compound, case, functional, remark, result
the reaction SiHI3* → SiHI2* + I* on Si-terminated NiSi2(111), -, harmonic transition-state theory on RPBE//rev-vdW-DF2, the saddle is mainly another motion than the bond's breaking, "log10 of the reverse rate constant in s⁻¹ at 300 °C, per site at unit coverages -0.7; common logarithm of the reaction probability per molecule striking the surface from the gas at 300 °C -11.7"
reaction Al(CH3CH(CH2)CH3)2(Cp)* → Al(CH3CH(CH2)CH3)2* + (Cp)* on Al-terminated γ-TiAl(110), -, harmonic transition-state theory on r2SCAN+rVV10//rev-vdW-DF2, the same calculation in rev-vdW-DF2 missed its lab check on barriers; no saddle was found on the path; the slab's lower magnetic state isn't used, "log10 of the reverse rate constant in s⁻¹ at 300 °C, per site at unit coverages 5.3; common logarithm of the reaction probability per molecule striking the surface from the gas at 300 °C 0.0"
the reaction SiCl3F* → SiCl2F* + Cl* on Si-terminated MnP-type RhSi(011) (axes b < a < c), -, harmonic transition-state theory on RPBE//rev-vdW-DF2, further bonds break past the saddle, "log10 of the reverse rate constant in s⁻¹ at 300 °C, per site at unit coverages -5.1; common logarithm of the reaction probability per molecule striking the surface from the gas at 300 °C -16.1"
reaction CuCl* → Cu* + Cl* on Al-terminated θ-CuAl2(001) precovered with 4.1 CH3 per nm², 1.46 nm² cell, harmonic transition-state theory on optB88-vdW//rev-vdW-DF2, "the same calculation in rev-vdW-DF2 missed its lab check on clean surfaces' barriers; the surface itself rearranges; an adsorbed atom has sunk below the surface; no saddle, as the path falls straight to the products", "log10 of the reverse rate constant in s⁻¹ at 300 °C, per site at unit coverages 7.7"
reaction HF* → F* + H* on Si-terminated tetragonal MoSi2(112) precovered with 14.5 F per nm², 1.24 nm² cell, harmonic transition-state theory on r2SCAN+rVV10//rev-vdW-DF2, "the same calculation in rev-vdW-DF2 missed its lab check on clean surfaces' barriers; the surface itself rearranges; the layer has a lower arrangement that the search missed; the layer rearranges into a higher form than its reference, and a lower one may exist; may include a further rebuilding of the surface", "log10 of the reverse rate constant in s⁻¹ at 300 °C, per site at unit coverages -6.4"
Mo(HF)NF* → MoNF* + HF* on the Mo/N-terminated β-Mo₂N(001) surface, -, harmonic transition-state theory on r2SCAN+rVV10//rev-vdW-DF2, "the same calculation in rev-vdW-DF2 missed its lab check on barriers; a lower minimum than the products' lies just after the saddle; no saddle, as the path falls straight to the products", "log10 of the reverse rate constant in s⁻¹ at 300 °C, per site at unit coverages 9.1"
the reaction Al(CH3)3* + CuCl* → Al(CH3)3Cl* + Cu* on Cu(111), -, harmonic transition-state theory on optB88-vdW//rev-vdW-DF2, "the same calculation in rev-vdW-DF2 missed its lab check on barriers; the path may rise further; a lower minimum than the products' lies just after the saddle; only an estimate, as no saddle converged", "log10 of the reverse rate constant in s⁻¹ at 300 °C, per site at unit coverages 13.1"
reaction Hf(N(CH3)2)3(NH2)* → Hf(N(CH3)2)2(NH2)* + N(CH3)2* on Hf/N-terminated HfN(100), -, harmonic transition-state theory on optB88-vdW//rev-vdW-DF2, the same calculation in rev-vdW-DF2 missed its lab check on barriers; the program warned about an electronic state, "log10 of the reverse rate constant in s⁻¹ at 300 °C, per site at unit coverages 6.8"
the reaction CO2* → CO* + O* on Rh(211) precovered with 15.0 O per nm², 1.07 nm² cell, harmonic transition-state theory on optB88-vdW//rev-vdW-DF2, "the same calculation in rev-vdW-DF2 missed its lab check on clean surfaces' barriers; an adsorbed state may be short-lived; the barrier may be too high, as the path starts above the reactants' lowest state; the layer rearranges into a higher form than its reference, and a lower one may exist; the search may have missed a lower arrangement of the layer", "log10 of the reverse rate constant in s⁻¹ at 300 °C, per site at unit coverages 8.0"
elementary step NH₃* + O* → NH₂* + OH* on Mo(321), -, harmonic transition-state theory on RPBE//rev-vdW-DF2, -, "log10 of the reverse rate constant in s⁻¹ at 300 °C, per site at unit coverages 3.2"
"cleavage of hydrogen from surface-bound RuHCl₃, with RuCl₃ and H both staying adsorbed, on RuAl(100) terminated by aluminum", -, harmonic transition-state theory on rev-vdW-DF2, this method missed its lab check on barriers; a bond is so stretched that an adsorbate may be little more than its pieces, "log10 of the reverse rate constant in s⁻¹ at 300 °C, per site at unit coverages 8.9"
IrCl₃(a) + SiCl₃(a) → IrCl₂(a) + SiCl₄(a) step at the silicon-terminated (011) plane of IrSi (indexed with b < a < c), -, harmonic transition-state theory on rev-vdW-DF2, "this method missed its lab check on barriers; the barrier may be far too high, as the path may not begin at the reactant's lowest pose; the path may not begin at the reactant's pose; further bonds break past the saddle", "log10 of the reverse rate constant in s⁻¹ at 300 °C, per site at unit coverages 4.9"
CHCHC(ads) → CHC(ads) + CH(ads) on TaSi₂(10-12) with Si termination, -, harmonic transition-state theory on optB88-vdW//rev-vdW-DF2, the same calculation in rev-vdW-DF2 missed its lab check on barriers; a much lower path may exist, "log10 of the reverse rate constant in s⁻¹ at 300 °C, per site at unit coverages -1.2"
reaction CH3C* → CH3* + C* on Si-terminated TiSi(210) (axes b < c < a), -, harmonic transition-state theory on rev-vdW-DF2, this method missed its lab check on barriers; the surface itself rearranges, "log10 of the reverse rate constant in s⁻¹ at 300 °C, per site at unit coverages 3.2"
"*NH₃ → *NH₂ + *H on NH*-precovered Ru(0001), 9.8 NH* nm⁻²", 1.02 nm² cell, harmonic transition-state theory on RPBE//rev-vdW-DF2, "the layer rearranges into a higher form than its reference, and a lower one may exist", "log10 of the reverse rate constant in s⁻¹ at 300 °C, per site at unit coverages 8.0; log10 of the reactive sticking coefficient at 300 °C, neglecting site blocking by the layer -15.5"
SiH₃SiH₂SiH₂(ads) → SiH₃SiH₂(ads) + SiH₂(ads) on Mo₅Si₃(110) with Si termination, -, harmonic transition-state theory on r2SCAN+rVV10//rev-vdW-DF2, the same calculation in rev-vdW-DF2 missed its lab check on barriers, "log10 of the reverse rate constant in s⁻¹ at 300 °C, per site at unit coverages 3.8"
"Al₃Sc(111), Al/Sc-terminated: CO* → C* + O*", -, harmonic transition-state theory on rev-vdW-DF2, "this method missed its lab check on barriers; an adsorbed atom has sunk below the surface; no saddle, as the path falls straight to the products", "log10 of the reverse rate constant in s⁻¹ at 300 °C, per site at unit coverages -12.2"
TaCl₅ + AlCl₂ → TaCl₄ + AlCl₃ reaction with all species adsorbed on Al-terminated Al₃Ta(110), -, harmonic transition-state theory on optB88-vdW//rev-vdW-DF2, the same calculation in rev-vdW-DF2 missed its lab check on barriers; the program warned about an electronic state, "log10 of the reverse rate constant in s⁻¹ at 300 °C, per site at unit coverages -0.8"
decomposition of chemisorbed or physisorbed AlClI₃ to surface-bound AlClI₂ and I on Al/Rh-terminated RhAl(110), -, harmonic transition-state theory on r2SCAN+rVV10//rev-vdW-DF2, the same calculation in rev-vdW-DF2 missed its lab check on barriers; a pose with a barely broken bond is lower; the saddle is mainly another motion than the bond's breaking; further bonds break past the saddle, "log10 of the reverse rate constant in s⁻¹ at 300 °C, per site at unit coverages 4.9"
the reaction SiClN(C(CH3)(NCH(CH3)2))(CH(CH3)2)* → SiN(C(CH3)(NCH(CH3)2))(CH(CH3)2)* + Cl* on Ni/Si-terminated NiSi(111), -, harmonic transition-state theory on rev-vdW-DF2, this method missed its lab check on barriers, "log10 of the reverse rate constant in s⁻¹ at 300 °C, per site at unit coverages 2.5"
decomposition of chemisorbed or physisorbed AlH(CH₃)₂F to surface-bound Al(CH₃)₂F and H on Al/Ir-terminated IrAl(110), -, harmonic transition-state theory on r2SCAN+rVV10//rev-vdW-DF2, the same calculation in rev-vdW-DF2 missed its lab check on barriers, "log10 of the reverse rate constant in s⁻¹ at 300 °C, per site at unit coverages 11.3"
"surface-mediated loss of the CH₃C(O)CHC(CH₂)O ligand, Co(CH₃C(O)CHC(CH₂)O)* → Co* + CH₃C(O)CHC(CH₂)O*, on Al/Co-terminated CoAl(110)", -, harmonic transition-state theory on optB88-vdW//rev-vdW-DF2, the same calculation in rev-vdW-DF2 missed its lab check on barriers; the program warned about an electronic state; the saddle has no imaginary mode on a rigid slab, "log10 of the reverse rate constant in s⁻¹ at 300 °C, per site at unit coverages 8.9"
the reaction SiI3CH3* → CH3* + SiI3* on Si-terminated C49-TiSi2(021) (axes a < c < b), -, harmonic transition-state theory on rev-vdW-DF2, "this method missed its lab check on barriers; the surface itself rearranges; an adsorbate has partly split; a lower path, on which other bonds change too, may exist; only an estimate, as no saddle converged", "log10 of the reverse rate constant in s⁻¹ at 300 °C, per site at unit coverages -1.2"
SiO* → O* + Si* on Si-terminated PtSi(011) (b < a < c setting), -, harmonic transition-state theory on rev-vdW-DF2, this method missed its lab check on barriers; the surface itself rearranges, "log10 of the reverse rate constant in s⁻¹ at 300 °C, per site at unit coverages 11.4"